Simulation summary

* palladosilicide (Pd2Si), (10-10) surface plane, 16.8 Å thick: PBEsol work function 4.8 eV; vs experiment: Pd2Si (P-62m): work function 5.1 eV (approximate mid-value of reported values)